When K2Zn2W3O12 (C2) is calculated with r2SCAN, the theoretical density is 4.25 g/cm3 and the E<sub>coh</sub> is 5.45 eV/atom.
We ran r2SCAN on Cs<sub>3</sub>AgTeSe (R3c, no. 161) and found that its theoretical density is 4.01 g/cm3, its decomposition energy (negative if stable) is -15 meV per atom and its E<sub>coh</sub> is 2.66 eV/atom.
We ran PBE on Ta5Os4 (C2/m) and found that its theoretical density is 18.60 g/cm3, its decomposition energy (negative if stable) is 83 meV per atom, its E<sub>coh</sub> is 8.47 eV/atom and its N(E<sub>F</sub>) is 0.59 per eV per atom.
We ran r2SCAN on Mn2TlSbTe (I4mm) and found that its theoretical density is 6.45 g/cm3 and its E<sub>coh</sub> is 3.02 eV/atom.
When Ti4WMoAl2 (P4/mmm) is calculated with r2SCAN, the theoretical density is 6.86 g/cm3, the decomposition energy (negative if stable) is 18 meV per atom, the E<sub>coh</sub> is 5.25 eV/atom and the N(E<sub>F</sub>) is 0.71 per eV per atom.
When KCuMn<sub>3</sub>S<sub>4</sub> (potassium copper manganese sulfide) (Cmme, no. 67) is calculated with PBE, the theoretical density is 3.16 g/cm3, the decomposition energy (negative if stable) is -7 meV per atom and the E<sub>coh</sub> is 3.88 eV/atom.
When Mn<sub>2</sub>V<sub>3</sub>O<sub>8</sub> (manganese vanadium oxide) (R-3, no. 148) is calculated with r²SCAN+U, the theoretical density is 4.36 g/cm3 and the decomposition energy (negative if stable) is 85 meV per atom.
We ran r2SCAN on Pb4MgTi2WO12 (I4/mmm) and found that its theoretical density is 8.81 g/cm3, its decomposition energy (negative if stable) is 26 meV per atom and its E<sub>coh</sub> is 5.52 eV/atom.
We ran r2SCAN on Ni<sub>2</sub>Si (nickel silicide) (Cmc2<sub>1</sub>, no. 36) and found that its theoretical density is 7.52 g/cm3, its decomposition energy (negative if stable) is 36 meV per atom, its E<sub>coh</sub> is 5.15 eV/atom and its N(E<sub>F</sub>) is 0.48 per eV per atom. Experiment gives Ni2Si (Pnma) a density of 7.4 g/cm³ (300 K).
We ran r2SCAN on KCuFe<sub>2</sub>O<sub>4</sub> (potassium copper iron oxide) (P2<sub>1</sub>, no. 4) and found that its theoretical density is 3.74 g/cm3, its decomposition energy (negative if stable) is 53 meV per atom and its E<sub>coh</sub> is 4.65 eV/atom.
We ran r2SCAN on CsLuMo<sub>2</sub>O<sub>8</sub> (cesium lutetium molybdenum oxide) (Pccm, no. 49) and found that its theoretical density is 5.49 g/cm3, its decomposition energy (negative if stable) is -28 meV per atom and its E<sub>coh</sub> is 5.85 eV/atom.
We ran r2SCAN on CaAl<sub>2</sub>C<sub>2</sub> (calcium aluminum carbide) (P-3m1, no. 164) and found that its theoretical density is 3.02 g/cm3 and its E<sub>coh</sub> is 5.26 eV/atom.